DFT results

| compound | space group | system | method | remark | result |
|---|---|---|---|---|---|
| amorphous phase of InGaZnO4 (270 K/ps quench) | - | In atom (with a share of the trapped electrons; neighbours O at 2.14, 2.28, 2.29, 2.37 and 2.50 Å; nearest metal Zn at 2.75 Å; 2.65 Å from the defect) at interstitial H (charge -1; as a hydroxyl; nearest metals Zn at 2.4 Å, Ga at 2.4 Å, Ga at 2.5 Å, In at 2.7 Å and Zn at 2.7 Å) | r2SCAN meta-GGA | a learned potential made the glass; the structure isn't a minimum in HSE06; it may ionize in a larger cell; metals trap two of the electrons, and in HSE06 such forms are almost never as stable as charge +1 | gain of s electrons in the atom's sphere (relative to the same atom without the defect) 0.17 |
| polar orthorhombic (Pca21) ZrO2 with La on 6.25% of the cation sites, Ce on 3.12% of the cation sites and compensating vacancies on 1.56% of the O sites | - | stress-free, one quasi-random Zr29La2CeO63 cell | DFT (PBEsol) | - | mean static permittivity (at fixed strain) 28.7; static permittivity along the long axis a (at fixed strain) 24.1; static permittivity along b (at fixed strain) 30.1; static permittivity along the polar axis c (at fixed strain) 31.9 |
| cubic diamond (C) | - | C_i–H_i pair, charge 0, spin 1/2, about Cs symmetry, nucleus: C with 1 H at 1.01 Å and 3 C at 1.32 to 1.44 Å, part of the defect, 1.32 Å from the atom with the most spin | r2SCAN on HSE06 geometries | - | net spin on the atom (in its Voronoi cell) -0.002 electrons |
| polar Pca2₁ phase of Hf0.5Zr0.5O2 with 3.12 cat.% Mn and compensating vacancies on 1.56% of O sites | - | stress-free, one quasi-random Zr16Hf15MnO63 cell, uniform polarization reversal through the tetragonal structure | DFT (PBEsol) | the same calculation in r2SCAN+rVV10 missed its lab check; real films switch at far lower fields | intrinsic coercive field from the path's steepest slope (forward) 11.2 MV/cm; intrinsic coercive field from the path's steepest slope (backward) 10.0 MV/cm |
| 4H-CSi | - | O_C–V_Si pair, 4H polytype, charge +1, spin 3/2, on the hexagonal site of C and the quasi-cubic site of Si, about Cs symmetry, nucleus: Si with 4 C at 1.83 to 1.89 Å, 1.83 Å from the atom with the most spin, mean of 2 alike | r2SCAN on HSE06 geometries | a state with opposed spins is lower; not HSE06's ground state; the isotropic part lacks core polarization | isotropic ²⁹Si hyperfine coupling a 11.3 MHz; axial ²⁹Si hyperfine coupling b (A∥ = a + 2b) 0.18 MHz |
| Hf0.5Zr0.5O2:(Ta,N) in the polar Pca2₁ phase, 6.25% cation-site Ta and 3.12% anion-site N | - | stress-free, one quasi-random Hf15Zr15Ta2O62N2 cell, uniform polarization reversal with oxygen crossing the cation planes, through Pbcm | r2SCAN+rVV10 | this method missed its lab check; real films switch at far lower fields | intrinsic coercive field from the path's steepest slope (forward) 16.1 MV/cm; intrinsic coercive field from the path's steepest slope (backward) 16.0 MV/cm |
| Sn-doped 4H-SiC (P6₃mc, 1.3×10²¹ cm⁻³, 2.78% of C sites substituted) | - | periodic array of neutral dopants, site beside 4 Si (hexagonal), at the undoped r2SCAN lattice, site symmetry 3m, no spin-orbit coupling | HSE06 on r2SCAN geometries | not checked against measurements; another form is close in energy, and other methods may prefer it; the valence band edge is ill-defined | shift on doping of the lowest level into which the valence band edge splits -0.224 eV; spectral weight of the lowest level into which the valence band edge splits 76 %; shift on doping of the second-lowest level into which the valence band edge splits 1.407 eV; spectral weight of the second-lowest level into which the valence band edge splits 17 % |
| MoNiP8 | P-31c | r2SCAN structure | r2SCAN meta-GGA | - | product ρλ of resistivity and mean free path (constant mean free path, along a) 102 ×10⁻¹⁶ Ω m²; product ρλ of resistivity and mean free path (constant mean free path, along c) 59.5 ×10⁻¹⁶ Ω m²; product ρλ of resistivity and mean free path (constant mean free path, from the conductivity's mean over directions) 82.5 ×10⁻¹⁶ Ω m² |
| zinc- and titanium-codoped wurtzite GaN, with 16.7% and 16.7% of cation sites occupied, respectively | - | (0001) film at +2% biaxial strain, one quasi-random Ga32Zn8Ti8N48 cell | DFT (PBEsol) | not checked against measurements | electromechanical coupling kt² 5.3 % |
| amorphous In-Zn oxide (In:Zn = 1:1) | - | In atom (bonded to 5 O at 2.03 to 2.40 Å), defect-free, quenched sample 2 | HSE06 on r2SCAN geometries | such values missed their lab check, which had only other elements; a learned potential made the glass | quadrupole coupling C_Q of ¹¹⁵In 243 MHz |
| amorphous In-Ga-Zn-O (In:Ga:Zn = 1:1:2) | - | O atom (bonded to 1 In, 1 Ga and 2 Zn; 3.24 Å from the defect) at an O vacancy holding one H (charge +1; as H on metal; the missing O was bonded to 1 Ga and 2 Zn; nearest metals Ga at 1.8 Å, Zn at 2.0 Å, Zn at 2.5 Å, Zn at 3.5 Å and Zn at 3.7 Å) | r2SCAN meta-GGA | such values missed their lab check; a learned potential made the glass | quadrupole coupling C_Q of ¹⁷O 3.69 MHz; field-gradient asymmetry η 0.79 |
| amorphous HfO2 surface bearing 6.7 OH groups per nm² | - | methoxo(methyl)bis(methylcyclopentadienyl)hafnium adsorbed on a full inhibitor layer of butylphosphonic acid (bound by BuPO3H2 + OH* → PC4H10O3* + H2O; 3.3 per nm²), 1.19 nm² cell, gas at 10 Pa | transition-state theory on r2SCAN+rVV10 | not checked against measurements; one patch of a glass that a learned potential made; with estimated vibrations | log10 of the equilibrium fractional coverage by the intact molecule, ignoring reactions (250 °C) -7.0 |
| an As dangling bond (backed by one Al, one Ga and one In) near the interface of Al2O3 on As-terminated In0.5Ga0.5As(001) | - | 1.1 Å into the In0.5Ga0.5As from interface 1, the upper As-terminated (001) face of In0.5Ga0.5As against Al2O3, total charge 0, reaction: As• + H2 → As-H + H | HISS | one path at one site in one model; the released atom ends up bonded, not free; not checked against measurements | reaction energy (final less initial state) -0.38 eV |
| interstitial Cu atom in porous organosilicate glass (SiCOH) with two methyls per three Si atoms | - | charge 0, mean over cells | HSE06 on r2SCAN geometries | not checked against measurements; the glass is a bond-switching model | barrier to migrate 10 Å from its lowest site 0.07 eV |
| hydroxylated α-Al2O3(0001) termination with 15.3 μ-OH/nm² | - | Hf atom (in C6H17HfN2O; bonded to O and 2 N, and to 3 O of the surface) of the adsorbed product of the step O-Hf(NEtMe)3* + H2O → O-Hf(NEtMe)2(OH)* + HNEtMe (earlier: Hf(NEtMe)4 binds at O-H and loses NEtMe as HNEtMe), coverage 0.73 per nm² | PBEsol ΔSCF on r2SCAN+rVV10 geometries | not checked against measurements; the product may have lower forms; less sure for a transition metal in a compound | core-level Hf 4f7/2 binding-energy shift (relative to Hf bonded to 4 N in gaseous Hf(NEtMe)4) -0.66 eV |
| magnesium- and hafnium-codoped wurtzite AlN, with 4.17% and 4.17% of cation sites occupied, respectively | - | stress-free, one quasi-random Al44Mg2Hf2N48 cell, single domain | r2SCAN+rVV10 | - | clamped-ion piezoelectric constant e33 -0.44 C/m²; internal-strain part of the piezoelectric constant e33 2.14 C/m²; clamped-ion elastic constant C33 452 GPa |